First-principles data

Compound & Space group & Case & Functional & Remark & Result \\
\hline
C10H8CoN2S2 & C2/c, No. 15 & (11-1) slab, top layer H (out of CoH), then C, N, H (out of CH), C, a half layer of C, H, C (out of CH), C, C4H4S2, CN, H, Co (out of CoH) and CoH, from the bulk band edges & r2SCAN+rVV10 & - & electron affinity χ 4.21 eV \\
CdCON2H4Cl2 & P-1 & In on Cd's site, in equilibrium with the phases into which the crystal would decompose & r2SCAN+rVV10 with HSE06 band edges & further charges may be stable & charge-state +1 formation energy (E_F at the VB maximum) -1.91 eV; charge-state 0 formation energy (E_F at the VB maximum) 1.59 eV; charge-state -1 formation energy (E_F at the VB maximum) 4.97 eV \\
Li2Cd(CO3)2 & R-3, No. 148 & - & r2SCAN+rVV10 & - & ΔH_f -1.79 eV atom⁻¹ \\
Mg7In & I4/mmm, No. 139 & (114) slab, top layer Mg7In, then Mg7In & r2SCAN meta-GGA & - & specific surface energy 0.58 J/m^2 \\
CsFe3(SeO3)2F6 & P-3m1, No. 164 & (0001) slab, top layer a half layer of Cs, then 3 O, from the bulk band edges & r2SCAN+U & - & electron affinity χ 3.16 eV \\
La9Ru4In5 & I4/mmm, No. 139 & (110) slab, top layer In, then 2 Ru & r2SCAN meta-GGA & - & isotropic surface stress f (tensile positive) 0.6 N/m \\
CH3NH3AsO2·H2O & P2_1, No. 4 & (101) slab, top layer a half layer of H, then 2 H, N (out of HN) and C, from the bulk band edges & HSE06 hybrid DFT & - & electron affinity χ 0.04 eV \\
Ba2AuAl & R3m, No. 160 & - & r2SCAN+rVV10 & - & Au magnetic moment 0.03 μB; Al magnetic moment 0.06 μB \\
Ca2AlMoO6 & P2_1/c, No. 14 & (001) slab, top layer Ca2O2, then 2 O, from the bulk band edges & r2SCAN+U & - & ionisation energy 3.11 eV \\
CdPdF6 & R-3, No. 148 & V_F defect & r2SCAN with HSE06 band edges & - & number of unpaired spins in charge state +1 0.00; number of unpaired spins in charge state 0 1; number of unpaired spins in charge state -1 0.00 \\
2H-tungsten disulfide & P6_3/mmc, No. 194 & Bi_S defect, in the growth that favours it most & r2SCAN+rVV10 with HSE06 band edges & - & charge-state +1 formation energy (E_F at the VB maximum) 2.13 eV; charge-state 0 formation energy (E_F at the VB maximum) 1.86 eV; charge-state -1 formation energy (E_F at the VB maximum) 2.16 eV \\
chalcopyrite-type zinc tin phosphide & - & Sn_Zn defect, in the growth that favours it most & r2SCAN with HSE06 band edges & - & charge-state +2 formation energy (E_F at the VB maximum) -0.79 eV; charge-state +1 formation energy (E_F at the VB maximum) 0.60 eV; charge-state 0 formation energy (E_F at the VB maximum) 2.04 eV; charge-state -1 formation energy (E_F at the VB maximum) 3.81 eV; charge-state -2 formation energy (E_F at the VB maximum) 5.52 eV \\